DFT results

With r²SCAN, we obtain for the tantalum nickel silicide Ta3Ni4Si2 (Cmcm, no. 63) a net moment of 0.31 μB/atom.
Calculations on intermetallic Ti2BeZn (Fm-3m, no. 225) with r²SCAN yield a bulk modulus of 129 GPa.
With r2SCAN+rVV10, we obtain for a (101)-oriented surface of rhenium telluride ReTe3 (I4mm, no. 107) a surface energy of 0.10 J/m2.
With r2SCAN+rVV10, we obtain for the magnesium manganese nitride Mg2MnN2 (Immm, no. 71) a volume of 11.3 Å³/atom.
Calculations on MnFe3N5 (P3m1) with r²SCAN yield an energy of formation of 0.02 eV/atom.
Calculations on Cu2Zn3SiS6 (P31m) with HSE yield a computed least direct gap of 2.95 eV, a density of 3.96 g/cm³ and an energy above competing phases of 27 meV/atom.
Calculations on CdBaSiSe4 (Ama2, no. 40) with G0W0 with the Bethe-Salpeter equation (from r2SCAN) yield a computed optical gap by G0W0 and the Bethe-Salpeter equation of 3.47 eV, an energy of the lowest direct exciton by G0W0 and the Bethe-Salpeter equation of 3.47 eV and a computed binding energy of the exciton that the optical gap counts of 0.19 eV.
With r²SCAN, we obtain for a (100)-oriented surface of ZnCd2Mg2Li5Te5Br5 (Pmn21, no. 31) a surface energy of 0.23 J/m2.
Calculations on Cu2Se (P43212) with r²SCAN yield a shear modulus of 30 GPa and a Young's modulus of 80 GPa.
With r²SCAN, we obtain for LuAlO3 (P63/mmc) a computed band gap of 4.20 eV.
With optB86b-vdW, we obtain for the potassium yttrium sulfide K2Y2S3 (R-3m, no. 166) a density of 2.96 g/cm³, an energy above competing phases of 27 meV/atom and a states at Fermi level of 0.31 per eV per atom.
Calculations on a (100)-oriented surface of YLaB2O6 (P-1, no. 2) with r²SCAN yield a surface energy of 1.07 J/m2.